Task: estimate the LC-ωPBE-D3(BJ)/SMD//B3LYP-D4 result for the aqueous cleavage of the Al-O bond of Al(OH)2(H2O)-OSi(OH)3 (a cluster model of a silicate of Al) by HCl (3 further explicit waters, etchant at 1 mol/L, its parts already together, a path on which the metal first binds the new group) (remark: this method missed its lab check; the metal has fewer neighbors than in many solids, so may react far more easily than its film; the metal may hold too few waters; ωB97M-V's barriers on metals are below measured ones; forms with a further bridge, which can be much lower, were left out).
Answer: activation free energy at 25 °C (largest rise from the reactants or any earlier minimum) 48.1 kJ/mol and log10 of the pseudo-first-order Eyring rate constant per bond in s⁻¹ at 25 °C and 1 mol/L preassociated etchant 4.4

Task: estimate the r²SCAN-D4/SMD//B3LYP-D4 result for the Si–O bond-breaking reaction of Si(OH)3-OHf(OH)3 (a molecular model of hafnium silicate) with HF and H3O⁺ acting together in water (microsolvated by 3 additional H2O, c(preassociated etchant) = 1 mol/L, associative path) (remark: this method missed its lab check; the metal has fewer neighbors than in many solids, so may react far more easily than its film; the metal may hold too few waters; forms with a further bridge, which can be much lower, were left out).
Answer: activation free energy at 25 °C (largest rise from the reactants or any earlier minimum) 56.0 kJ/mol and log10 of the pseudo-first-order Eyring rate constant per bond in s⁻¹ at 25 °C and 1 mol/L preassociated etchant 3.0

Q: What does LC-ωPBE-D3(BJ)/SMD//B3LYP-D4 give for the aqueous-phase attack of the NH2O⁻ ion that cleaves the Si–N bond of Si(NH2)3-N(SiH3)2 (a cluster representing silicon nitride) (3 added explicit waters, c(etchant) = 1 mol/L, along the associative path) (remark: this method missed its lab check; ωB97M-V's Si-N barriers are far below those from measured etch rates)?
A: The activation free energy at 25 °C (largest rise from the reactants or any earlier minimum) is 97.0 kJ/mol and the log10 of the per-bond transition state theory rate in s⁻¹ at 25 °C in 1 M etchant is -4.2.

Task: estimate the PBE0-D3(BJ)/SMD//B3LYP-D4 result for the aqueous cleavage of the Si-Si bond of SiH(OH)-SiH2 in the ring SiH(OH)(SiH2)4 (a cluster model of amorphous silicon) by water (3 further explicit waters, in pure water, direct path with no adduct) (remark: this method missed its lab check).
Answer: activation free energy at 25 °C (largest rise from the reactants or any earlier minimum) 84.7 kJ/mol and log10 of the Eyring rate constant per bond (s⁻¹) in pure water at 25 °C -2.0

Q: What does PBE0-D3(BJ)/SMD//B3LYP-D4 give for the silicon nitride wet-etch step in which aqueous F⁻ with NH4⁺ breaks the Si-N bond of the model cluster Si(NH2)2F-NHSiH3 (microsolvated by 3 additional H2O, c(preassociated etchant) = 1 mol/L, associative path) (remark: this method missed its lab check; probably overstates the barrier, as another protonated group would leave first; ωB97M-V's Si-N barriers are far below those from measured etch rates)?
A: The effective activation Gibbs energy at 25 °C (maximum rise above the lowest preceding minimum, reactants and off-path minima included) is 40.7 kJ/mol and the log10 of the pseudo-first-order Eyring rate constant per bond in s⁻¹ at 25 °C and 1 mol/L preassociated etchant is 5.7.

Task: estimate the LC-ωPBE-D3(BJ)/SMD//B3LYP-D4 result for the aqueous cleavage of the Al-O bond of [Al(OH)3-OSi(OH)3]⁻ (a cluster model of a silicate of Al) by water (hydrolysis in pure water, 3 additional explicit water molecules) (remark: this method missed its lab check; the metal has fewer neighbors than in many solids, so may react far more easily than its film; the metal may hold too few waters; ωB97M-V's barriers on metals are below measured ones; forms with a further bridge, which can be much lower, were left out).
Answer: activation free energy at 25 °C (largest rise from the reactants or any earlier minimum) 67.4 kJ/mol and log10 of the Eyring rate constant per bond (s⁻¹) in pure water at 25 °C 1.0

Q: What does ωB97M-V/C-PCM//B3LYP-D4 give for the H2O2-induced oxidation in water of the Ge–Sn linkage in a GeH3–SnH3 cluster representing GeSn (concerted oxidation with 3 additional explicit waters, etchant concentration 1 mol L⁻¹) (remark: this method missed its lab check)?
A: The activation free energy at 25 °C (largest rise from the reactants or any earlier minimum) is 159.0 kJ/mol and the log10 of the per-bond transition state theory rate in s⁻¹ at 25 °C in 1 M etchant is -15.1.

Task: estimate the ωB97M-V/C-PCM//B3LYP-D4 result for the aqueous cleavage of the Si-O bond of Si(OH)-O at a corner of the cage Si4O6, whose other corners bear H (a cluster model of SiO2) by acid hydrolysis with H3O⁺ (3 added explicit waters, c(etchant) = 1 mol/L, along the associative path) (remark: this method missed its lab check; probably too high, as the hydronium must stay beside the bond).
Answer: activation free energy at 25 °C (largest rise from the reactants or any earlier minimum) 74.6 kJ/mol and log10 of the per-bond transition state theory rate in s⁻¹ at 25 °C in 1 M etchant -0.3

Task: estimate the PBE0-D3(BJ)/SMD//B3LYP-D4 result for the aqueous cleavage of the Si-O bond of SiF3-OAs(OH)2 (a cluster model of arsenic-doped oxide) by OH⁻ (3 further explicit waters, etchant at 1 mol/L, an alternative to the lowest path found, associative path) (remark: this method missed its lab check).
Answer: activation free energy at 25 °C (largest rise from the reactants or any earlier minimum) 57.3 kJ/mol

Task: estimate the ωB97M-V/C-PCM//B3LYP-D4 result for the aqueous-phase hydrolysis of the Si-O linkage by H3O⁺ in the Si(OSiH3)2Cl-OSiH3 cluster representing SiO2 (3 added explicit waters, c(etchant) = 1 mol/L, along the associative path) (remark: this method missed its lab check; a lower path may exist; probably too high, as the hydronium must stay beside the bond).
Answer: activation free energy at 25 °C (largest rise from the reactants or any earlier minimum) 119.8 kJ/mol and log10 of the per-bond transition state theory rate in s⁻¹ at 25 °C in 1 M etchant -8.2

Q: What does r²SCAN-D4/SMD//B3LYP-D4 give for the aqueous cleavage of the Ge-Te bond of GeH2(OH)-TeGeH3 (a cluster model of GeTe) by water (3 further explicit waters, in pure water, direct path with no adduct) (remark: this method missed its lab check)?
A: The activation free energy at 25 °C (largest rise from the reactants or any earlier minimum) is 55.9 kJ/mol and the log10 of the Eyring rate constant per bond (s⁻¹) in pure water at 25 °C is 3.0.

Task: estimate the PBE0-D3(BJ)/SMD//B3LYP-D4 result for the cleavage of the Zr–O bond of the zirconium silicate cluster model Zr(OH)3-OSi(OH)3 by OH⁻ in water (hydrolysis reaction, 3 additional explicit waters, etchant concentration 1 mol/L) (remark: this method missed its lab check; the metal has fewer neighbors than in many solids, so may react far more easily than its film; the metal may hold too few waters; ωB97M-V's barriers on metals are below measured ones; forms with a further bridge, which can be much lower, were left out).
Answer: activation free energy at 25 °C (largest rise from the reactants or any earlier minimum) 39.0 kJ/mol and log10 of the per-bond transition state theory rate in s⁻¹ at 25 °C in 1 M etchant 6.0

Task: estimate the r²SCAN-D4/SMD//B3LYP-D4 result for the aqueous cleavage of the Si-O bond of Si(OH)3-OB(OH)3⁻ (a cluster model of borosilicate glass) by F⁻ (explicit solvation by 3 further H2O, 1 mol dm⁻³ etchant, associative mechanism as an alternative to the lowest route found) (remark: this method missed its lab check; continuum solvation is poor at so high a charge).
Answer: activation free energy at 25 °C (largest rise from the reactants or any earlier minimum) 72.5 kJ/mol

Q: What does ωB97M-V/SMD//B3LYP-D4 give for the aqueous reaction of HF with Si(NHSiH3)2(OH)–NHSiH3 (a molecular model of silicon nitride) to cleave the Si–N linkage (explicit solvation by 3 further H2O, 1 mol dm⁻³ etchant, associative mechanism as an alternative to the lowest route found) (remark: this method missed its lab check; ωB97M-V's Si-N barriers are far below those from measured etch rates)?
A: The activation free energy at 25 °C (largest rise from the reactants or any earlier minimum) is 54.1 kJ/mol.

Q: What does r²SCAN-D4/SMD//B3LYP-D4 give for the aqueous cleavage of the Si-N bond of Si(OH)2-NH in the ring Si(OH)2NH(SiH2NH)2 (a cluster model of silicon nitride) by water (adduct-free direct route in pure H₂O, 3 explicit waters in addition to the reactants) (remark: this method missed its lab check; ωB97M-V's Si-N barriers are far below those from measured etch rates)?
A: The activation free energy at 25 °C (largest rise from the reactants or any earlier minimum) is 84.3 kJ/mol and the log10 of the Eyring rate constant per bond (s⁻¹) in pure water at 25 °C is -2.0.

Q: What does ωB97M-V/SMD//B3LYP-D4 give for the splitting of Si(OSiH3)2F-OSiH3 (model cluster for SiO2) at its Si–O bond by the HF2⁻ anion together with the NH4⁺ cation in aqueous medium (microsolvated by 3 additional H2O, c(preassociated etchant) = 1 mol/L, associative path) (remark: this method missed its lab check)?
A: The activation free energy at 25 °C (largest rise from the reactants or any earlier minimum) is 53.7 kJ/mol and the log10 of the pseudo-first-order Eyring rate constant per bond in s⁻¹ at 25 °C and 1 mol/L preassociated etchant is 3.4.

Q: What does r²SCAN-D4/SMD//B3LYP-D4 give for Ge-O bond breaking by HCl(aq) in a cluster model of germanium (GeH(GeH3)2-OH) (microsolvated by 3 additional H2O, c(preassociated etchant) = 1 mol/L, associative path) (remark: this method missed its lab check)?
A: The activation free energy at 25 °C (largest rise from the reactants or any earlier minimum) is 21.6 kJ/mol and the log10 of the pseudo-first-order Eyring rate constant per bond in s⁻¹ at 25 °C and 1 mol/L preassociated etchant is 9.0.

Q: What does r²SCAN-D4/SMD//B3LYP-D4 give for the aqueous cleavage of the Si-N bond of Si(NH2)(OH)2-NH2 (a cluster model of silicon nitride) by water (3 further explicit waters, in pure water, associative path) (remark: this method missed its lab check; ωB97M-V's Si-N barriers are far below those from measured etch rates)?
A: The activation free energy at 25 °C (largest rise from the reactants or any earlier minimum) is 45.0 kJ/mol and the log10 of the Eyring rate constant per bond (s⁻¹) in pure water at 25 °C is 4.9.

Task: estimate the ωB97M-V/SMD//B3LYP-D4 result for H2O2-mediated cleavage of the Hf–N bond in aqueous solution (O–O bond preserved, oxidised hafnium nitride surface modelled as a Hf(OH)3-NH2 cluster) (with 3 extra explicit water molecules and 1 M etchant, route where the new group first attaches to the metal) (remark: this method missed its lab check; the metal has fewer neighbors than in many solids, so may react far more easily than its film; the metal may hold too few waters; ωB97M-V's barriers on metals are below measured ones).
Answer: activation free energy at 25 °C (largest rise from the reactants or any earlier minimum) 51.0 kJ/mol and log10 of the per-bond transition state theory rate in s⁻¹ at 25 °C in 1 M etchant 3.9

Q: What does ωB97M-V/C-PCM//B3LYP-D4 give for HF-mediated Si–Sn bond scission in the SiGeSn model cluster SiH2(OH)-SnH3 in water (3 added explicit waters, c(etchant) = 1 mol/L, along the associative path) (remark: this method missed its lab check)?
A: The activation free energy at 25 °C (largest rise from the reactants or any earlier minimum) is 67.8 kJ/mol and the log10 of the per-bond transition state theory rate in s⁻¹ at 25 °C in 1 M etchant is 0.9.

Q: What does LC-ωPBE-D3(BJ)/SMD//B3LYP-D4 give for the aqueous cleavage of the Si-H bond of Si(OSiH3)(SiH3)2-H (a cluster model of silicon's native oxide) by water (microsolvated by 3 additional waters, in pure water, associative channel) (remark: this method missed its lab check)?
A: The activation free energy at 25 °C (largest rise from the reactants or any earlier minimum) is 93.9 kJ/mol and the log10 of the Eyring rate constant per bond (s⁻¹) in pure water at 25 °C is -3.6.

Task: estimate the LC-ωPBE-D3(BJ)/SMD//B3LYP-D4 result for the aqueous cleavage of the In-Sb bond of InCl2(H2O)-SbH2 (a cluster model of InSb) by HBr (3 further explicit waters, etchant at 1 mol/L, its parts already together, an alternative to the lowest path found, a path on which the metal first binds the new group) (remark: this method missed its lab check; the metal has fewer neighbors than in many solids, so may react far more easily than its film; the metal may hold too few waters; ωB97M-V's barriers on metals are below measured ones).
Answer: activation free energy at 25 °C (largest rise from the reactants or any earlier minimum) 84.5 kJ/mol

Q: What does r²SCAN-D4/SMD//B3LYP-D4 give for the aqueous cleavage of the Ga-O bond of [Ga(OH)3-OSi(OH)3]⁻ (a cluster model of a silicate of Ga) by water (hydrolysis in pure water, 3 additional explicit water molecules) (remark: this method missed its lab check; the metal has fewer neighbors than in many solids, so may react far more easily than its film; the metal may hold too few waters; ωB97M-V's barriers on metals are below measured ones; forms with a further bridge, which can be much lower, were left out)?
A: The activation free energy at 25 °C (largest rise from the reactants or any earlier minimum) is 67.6 kJ/mol and the log10 of the Eyring rate constant per bond (s⁻¹) in pure water at 25 °C is 0.9.

Task: estimate the PBE0-D3(BJ)/SMD//B3LYP-D4 result for neutral aqueous hydrolysis of B(OH)2–OB(OH)2 (a cluster mimicking B2O3) at the B–O bond (+3 explicit H2O, pure H2O, associative, not the lowest path found) (remark: this method missed its lab check).
Answer: activation free energy at 25 °C (largest rise from the reactants or any earlier minimum) 43.6 kJ/mol